DFT results

We ran LAK on r²SCAN geometries on an H atom (neighbours In at 1.90 Å (which has 5 O), In at 2.00 Å (5 O); nearest O at 2.71 and 2.72 Å) at an O vacancy holding one H (charge -1; as H on metal; the missing O was bonded to 2 In and 2 Zn; nearest metals In at 2.2 Å, In at 2.3 Å, Zn at 2.4 Å, Ga at 2.9 Å and Zn at 3.0 Å) in amorphous In-Ga-Zn oxide (In:Ga:Zn = 2:1:3) (remark: such values missed their lab check, which had only other elements; a learned potential made the glass; it may ionize in a larger cell; metals trap two of the electrons, and in HSE06 such forms are almost never as stable as charge +1) and found that its nuclear quadrupole coupling constant C_Q of ²H is 0.036 MHz and its η_Q is 0.69.
When an H atom (of a hydroxyl; nearest O at 0.970 and 2.09 Å; its O has Ga at 1.96 Å (which has 5 O), Ga at 2.20 Å (6 O), In at 2.34 Å (4 O)) at interstitial H (charge -1; as a hydroxyl; nearest metals Ga at 2.3 Å, Ga at 2.7 Å, Ga at 2.7 Å, Ga at 2.7 Å and In at 2.8 Å) in amorphous In-Ga oxide (In:Ga = 1:5) is calculated with HSE06 on r²SCAN geometries (remark: such values missed their lab check, which had only other elements; a learned potential made the glass; metals trap two of the electrons, and in HSE06 such forms are almost never as stable as charge +1; includes a lasting rearrangement of the glass), the nuclear quadrupole coupling constant C_Q of ²H is 0.284 MHz and the η_Q is 0.07.